Calculations on NH$_{2}$ on acac-precovered Ru(0001) (2.5 acac/nm²) (1.59 nm² cell, acac: acetylacetonate) with RPBE//rev-vdW-DF2 (remark: the same calculation in rev-vdW-DF2 missed its lab check on clean surfaces; the clean surface's cell may differ in width) yield a change in adsorption energy relative to the clean surface (positive = weaker binding) of 0.11 eV.

Calculations on atomic H on CN-precovered Mo(110) (4.6 CN/nm²) (1.75 nm² cell) with RPBE//rev-vdW-DF2 (remark: the same calculation in rev-vdW-DF2 missed its lab check on clean surfaces; the clean surface's cell may differ in width) yield a change in adsorption energy relative to the clean surface (positive = weaker binding) of 0.21 eV.